Calculated properties

DFT-LDA gives monoclinic Co1 Fe1 Ni1 Pt1 [No. 10] a density of states within about 0.4 eV of the Fermi level of 1.036 states/eV per atom, a spin polarisation near the Fermi level of -43.62 % and a largest spin moment on one atom of 2.791 μB.
RPBE predicts that Sb on the Zn site (Sb_Zn) in rhombohedral IGZO [No. 160] (substitution level 1/4) has a substitution energy of 3.08 eV.
r²SCAN predicts that the (11-20) surface of KSrCO3F [P-6m2] (10.5 Å film) has an electron affinity of 1.41 eV.
GGA-PBEsol gives the (010) face of orthorhombic Si2 Ti1 Zr1 [No. 31] (film thickness 6.7 Å) a density of states within about 0.2 eV of the Fermi level of 0.561 states/eV per atom.
r²SCAN+rVV10 predicts that a nanosheet of rhombohedral boron trioxide [No. 167] (3L) has a mean distance to the nearest neighbour of 1.367 Å, a height between the outermost atoms of 5.951 Å and a mean spacing of the layers of 2.965 Å.
rSCAN gives Hf2SnS6 [C2/m] (remark: doubtful: it includes the strain energy of another functional's geometry) an energy of formation of -1.36 eV per atom.
SevenNet-0 (machine-learned potential) gives Co substituting for Si (next to 1 Ge and 3 Si) in GeSi2 [P-3m1] (under -1.2% of biaxial strain in the (0001) plane ({111} on the underlying cubic axes), 1 in 36) a substitution energy of 0.58 eV.
GGA-PBE gives the (110) surface of CoCuAl [F-43m] (9.7 Å film) a net moment of 0.14 μB per atom.
RPBE gives monoclinic Mo1 N1 W1 [No. 10] (remark: doubtful: it includes the strain energy of another functional's geometry) an energy of formation of -0.07 eV per atom.
GGA-PBE gives Sb substituting for Te in Pb3SSeTe [P3m1] (1 in 4) (remark: doubtful) a substitution energy of 1.47 eV.
HSE gives the (001) surface of monoclinic HfO2 [P21/c] (10.3 Å film) an electron affinity of 2.84 eV. Experiment gives HfO2 (phase not stated) an electron affinity of 2.5 eV.
GGA-PBE predicts that wurtzite-stannite Cu2MnSiS4 has a volume of 18.7 Å³ per atom.
GGA-PBE gives rutile WO2 [P42/mnm] a density of states within about 0.2 eV of the Fermi level of 0.263 states/eV per atom.
revPBE predicts that the (110) surface of W6Mo [C2/m] (8.6 Å film) (remark: doubtful: it includes the strain energy of another functional's geometry) has a surface energy of 3.51 J/m².
GGA-PBE predicts that the (0001) face of alpha-quartz silica (film thickness 5.5 Å) has a surface energy of 2.16 J/m². When SiO2 (quartz, P3121) is measured, the mean surface energy is 0.78 J/m² (powder).
GGA-PBE gives a neutral Sn vacancy (V_Sn) in a sheet of tin disulfide (supercell size: 36 atoms) an ionization potential of 6.29 eV.